Compound; Symmetry; Case; Method; Remark; top zone-centre optical mode [cm⁻¹]
CsLiPdO2; C2/m; -; DFT-PBEsol; without LO-TO splitting; 570
VGeP; I4mm, No. 107; -; PET-OMAD-S (machine-learned potential); without LO-TO splitting; 322
AlPtSr; P-62m, No. 189; -; PET-OMAD-S (machine-learned potential); without LO-TO splitting; 314
MoSi5C6; P3m1, No. 156; -; PET-MAD-S 1.6 (machine-learned potential); without LO-TO splitting; 875
BFCl2; Cmcm; at 1.5 GPa; r2SCAN+D3(BJ); without LO-TO splitting; 1275
Ti4Zn3; P6/mmm; -; SevenNet-0 (machine-learned potential); without LO-TO splitting; 299
Ga3SbNAs3; Amm2, No. 38; lattice fixed to that of Ga3AlNAs3; DFT-r2SCAN; without LO-TO splitting; 536
Ti2In2N; R-3m; -; DFT-PBEsol; without LO-TO splitting; 591
Al4CuPt2; P4/mmm, No. 123; -; DFT-PBEsol; without LO-TO splitting; 343
CsICl2; P63/mmc, No. 194; -; DFT-r2SCAN; without LO-TO splitting; 276
WSnS3Se; P3m1, No. 156; -; rev-vdW-DF2; without LO-TO splitting; 342
CuPtTa; P-6m2, No. 187; -; DFT-HSE06; without LO-TO splitting; 248
Hg4STe3; Pmm2, No. 25; -; DFT-PBEsol; without LO-TO splitting; 231
Mg3Cu2Rh; P4/mmm, No. 123; -; DFT-r2SCAN; without LO-TO splitting; 320
γ-GeSi2N4; -; -; DFT-PBEsol; without LO-TO splitting; 927
Ga3AsSb2; Pmm2, No. 25; -; DFT-r2SCAN; without LO-TO splitting; 246
Y4S2TeSeH4; C2/m, No. 12; lattice fixed to that of La4S2TeSeH4; DFT-r2SCAN; without LO-TO splitting; 912
Ru2CaGeAs; I4mm, No. 107; -; PET-OMat-S (machine-learned potential); without LO-TO splitting; 276
SnZn4SiO8; F-43m, No. 216; -; DFT-PBEsol; without LO-TO splitting; 749
Ga3CuAs2Se2; P-4m2, No. 115; at 1.5 GPa; PET-MAD-S 1.6 (machine-learned potential); without LO-TO splitting; 276
BaSrPd2P2; P-3m1; -; DFT-HSE06; without LO-TO splitting; 287
ZnPtCa2; Amm2, No. 38; -; PET-OMAD-S (machine-learned potential); without LO-TO splitting; 212
La2Mg; Cmcm, No. 63; -1% (001) biaxial strain; DFT-PBEsol; without LO-TO splitting; 200
KMgCuSe2; P2/c; at 2 GPa; DFT-PBEsol; without LO-TO splitting; 362
Al3NAs2; I-4m2, No. 119; +1.5% (001) biaxial strain; DFT-r2SCAN; without LO-TO splitting; 500
SnZnPAs; R3m, No. 160; -; DFT-r2SCAN; without LO-TO splitting; 331
Sn2AsSe; R-3m, No. 166; -; SevenNet-0 (machine-learned potential); without LO-TO splitting; 127
NiLa2Te; R-3m, No. 166; -; HSE03; without LO-TO splitting; 141
CsNO3; R32, No. 155; -; DFT-r2SCAN; without LO-TO splitting; 1394
Hg3Cd3Se2Te4; Cm, No. 8; uniaxial ε_[010] = +2.4%, ε_⊥ = 0; DFT-r2SCAN; without LO-TO splitting; 166
V2ZrHfGe2; I4mm, No. 107; -; HISS; without LO-TO splitting; 307
RhV; Pmma, No. 51; -; DFT-PBEsol; without LO-TO splitting; 257